Calculated properties

gaseous ZrCl3Br, name: bromotrichlorozirconium / CCSD(T)//ωB97X-D3(BJ) (remark: not checked against measurements) / IE_ad 10.89 eV / electron affinity (vertical) 1.06 eV / adiabatic EA 1.63 eV / vertical detachment energy of the anion 2.18 eV
gaseous CuFCl, name: chlorofluorocopper / CCSD(T)//ωB97X-D3(BJ) (remark: not checked against measurements; a ground state's spin is unsure) / IE_ad 11.69 eV
gaseous GeMe2(NSi2H6), name: (disilylamido)dimethylgermanium / ωB97M-V//ωB97X-D3(BJ) (remark: not checked against measurements) / IE_ad 6.08 eV
gaseous (CH3)3CNCNC(CH3)3 / ωB97M-V//ωB97X-D3(BJ) (remark: not checked against measurements) / IE_ad 8.22 eV